According to r2SCAN+U, MnHfO4 (P2/c) has a modulus of rigidity of 81.5 GPa, a tensile modulus of 211 GPa, a Poisson's ratio (μ) of 0.30, a crystal density of 8.03 g/cm^3, a modulus of hydrostatic compression of 137 GPa and a universal elastic anisotropy (AU) of 3.2.
At the r²SCAN level, Ir2(SO4)3 (R-3) shows a basal-plane hole effective mass of 17 m_e and a hole effective mass along the c axis of 14 m_e.
According to r2SCAN+rVV10, ordered SnTe0.5Se0.25S0.25 (P2/m) has a volume per atom of 28 A^3/atom.
At the r2SCAN+rVV10 shifted to the HSE06 gap level, Cs2Co2PdSe4 (Fmmm) shows a computed E_onset − Eg of 0.16 eV, a photon energy hν at the 10 per micron onset of direct absorption of 2.15 eV, a coefficient of direct absorption for 589 nm light of 6.3 per μm and a theoretical maximum power conversion efficiency of a 0.5 μm thick solar cell from direct absorption of 20.5 %.
According to r²SCAN, Ba2RhTiO6 (Fm-3m) has a heat of formation of -2.6 eV/atom.
At the r²SCAN level, LiLa2AgO2Se2 (P-4m2) shows a shortest La–O bond length of 2.39 Å, a shortest Ag–Se bond length of 2.67 Å and a shortest Li–Se bond length of 2.67 Å.
At the r²SCAN level, PbYbF5 (C2/c) shows a computed band gap of 1.2 eV.
According to r2SCAN shifted to the HSE06 gap, SrYAgS3 (Pnma) has a computed E_onset − Eg of 0.20 eV, a photon energy hν at the 10 per micron onset of direct absorption of 3.65 eV, a coefficient of direct absorption for 589 nm light of 0.00 per μm and a theoretical maximum power conversion efficiency of a 0.5 μm thick solar cell from direct absorption of 8.1 %.
According to r2SCAN+U, CaTi4O8 (C2/m) has a magnetization of 0.13 T.
According to r²SCAN, VOF3 (P41) has a shortest V–O bond length of 1.54 Å and a shortest V–F bond length of 1.73 Å.
At the r²SCAN level, La2Ni4PtSb3 (P-4m2) shows a Pt 5d orbital occupancy per atom of 9.1, an occupied Pt 5d band center relative to the Fermi level of -3.01 eV, a Sb 5s orbital occupancy per atom of 1.5, an occupied Sb 5s band center relative to the Fermi level of -10.15 eV, a Sb 5p orbital occupancy per atom of 3.6 and an occupied Sb 5p band center relative to the Fermi level of -3.68 eV.
At the r²SCAN level, Y5SnGe2 (I4/mcm) shows a total spin magnetization with SOC of 0.93 μB per formula unit.